Calculated properties

Ag3MoCl8 (C222); r²SCAN+U+rVV10; average volume per atom 24 Å³/atom
IrPtGe2 (Pmc21); r2SCAN; B0 178 GPa
RbCdUBr6 (P-31c); r²SCAN+U; net magnetization 0.3 Bohr magnetons per atom
CaIn2Se4 (Cmcm); r²SCAN+rVV10; average volume per atom 25 Å³/atom